First-principles data

transition-state theory on ωB97M-V//r2SCAN+rVV10 predicts that the reaction O-H* + HfI4 → O-HfI3* + HI at a full inhibitor layer of bis(dimethylamino)dimethylsilane (bound by SiMe2(NMe2)2 + H* → SiC4H12N* + C2H7N; 2.1 per nm²), less one molecule per cell, on amorphous SiO2 with 4.1 OH/nm² (1.45 nm² cell, gas at 10 Pa) (remark: not checked against measurements; an unconfirmed saddle; one patch of a glass that a learned potential made; the reference layer relaxed to a lower form; the slab has a lower form; with estimated vibrations) has an Arrhenius activation energy of the reaction from the adsorbed state at 250 °C of 0.73 eV, a common logarithm of the forward reaction rate coefficient (per second, from the adsorbed state) at 250 °C of 6.1, a decadic logarithm of the reverse reaction rate constant, k in s⁻¹, at 250 °C of 9.7 and a log10 of the reaction probability at 250 °C of -0.4.
transition-state theory on rev-vdW-DF2//r2SCAN+rVV10 gives the reaction HfCp(NMe2)3 → C11H22HfN3* + H* (by C-H scission; HfCp(NMe2)3 = (cyclopentadienyl)tris(dimethylamido)hafnium) at a full inhibitor layer of aniline (bound by aniline → C6H6N* + ½ H2; 1.9 per nm²) on clean (0001) facet of Ru (1.57 nm² cell, gas at 10 Pa) (remark: not checked against measurements; with estimated vibrations) an Arrhenius activation energy of the reaction from the adsorbed state at 250 °C of 0.48 eV, a common logarithm of the forward reaction rate coefficient (per second, from the adsorbed state) at 250 °C of 3.7, a decadic logarithm of the reverse reaction rate constant, k in s⁻¹, at 250 °C of 5.2 and a log10 of the reaction probability at 250 °C of -7.4.